crystal & space group & case & method & surface energy [J/m2] \\
\hline
Zn5SeTe4 & I-4m2 & (100) surface, 4.2 Å film & PET-MAD-S 1.6 (machine-learned potential) & 0.30 \\